ScTeSe4 (space group C2/m)
functional: r²SCAN+D3(BJ)
average interlayer distance d: 5.992 Å

Mg4CeNdSi4 (space group I4/mmm)
functional: DFT-PBEsol
theoretical density: 4.047 g/cc
average nearest-neighbor distance: 2.637 Å
cell parameter a: 5.920 Å
unit-cell parameter c: 11.57 Å
average bond length from Ce to its 16 closest atoms: 3.370 Å
average bond length from Nd to its 16 closest atoms: 3.370 Å

HfNb7Al2C6 (space group P3m1), Hg substituting for Al (next to 6 Al and 6 Nb), 12.5% Hg
functional: DFT-PBEsol
average DOS within approximately ±0.4 eV of the Fermi level: 0.228 states/eV per atom

LaRhGe2 (space group Cmcm), (001) facet, film thickness 6.5 Å
functional: DFT-r2SCAN
average DOS within approximately ±0.2 eV of the Fermi level: 0.510 states/eV per atom

In2SnTeO8 (space group Cmmm), (010) facet, film thickness 3.5 Å
functional: r²SCAN+D3(BJ)
calculated Eg^dir: 1.448 eV

Ag3Cu (space group P-6m2), Ni atom occupying a Cu lattice site, on 1 of 9 sublattice sites
functional: DFT-HSE06
remark: doubtful
substitution energy: 0.45 eV

Co3Se4O10Cl2 (space group C2/m), Cu substituting for Co (site 2 of 2), 1 in 6
functional: CAM-B3LYP
remark: doubtful
calculated maximum bandgap in the neighbourhood of the Fermi energy: 6.196 eV

Rh5Zn (space group P4/mmm), (101) facet, film thickness 7.8 Å
functional: DFT (LDA)
vacuum work function: 4.93 eV

Sc2Ge2O7 (space group Fd-3m)
functional: DFT-PBEsol
calculated band-gap energy: 3.74 eV

Hf4SiP (space group P4/mcc)
functional: rev-vdW-DF2
average DOS within approximately ±0.4 eV of the Fermi level: 0.404 states/eV per atom

MgHg4SeTe4 (space group Imm2), (010) facet, film thickness 9.1 Å
functional: N12-SX
remark: doubtful: the cells may differ in a second way, such as a distortion that only some of them made, so their differences needn't come from the stated change
calculated band-gap energy: 1.24 eV

Fe4PdNi7 (space group P-1), (001) facet, film thickness 6.1 Å
functional: EAM (force field)
surface energy: 1.55 J/m^2